Calculated properties

- zinc on the silicon site near the interface of a-SiO2 on a-InGaZnO4, 5.7 Å deep in the a-SiO2 layer measured from interface 2, bonded to 4 O: HSE06 hybrid DFT (remark: one site in one model; includes a wider rearrangement of the stack; involves a charge at which the stack's own anions bond to each other; this method missed its lab check) Et − Ev (0/-2), a-InGaZnO4 2.03 eV, Ec − E(0/-2), amorphous InGaZnO4 0.60 eV, Et − Ev (0/-2), a-SiO2 2.81 eV, Ec − E(0/-2), amorphous SiO2 4.66 eV